Computed values

Formula; Symmetry; Theory; Calculated bandgap energy [eV]; experiment
ZnGeN2; I-42d; HSE06; 3.02; ZnGeN2 (orthorhombic, Pna21): band gap = 3.3 eV
wurtzite AlN; -; HSE06; 5.60; band gap = 6.2 eV (wurtzite, 300 K, direct)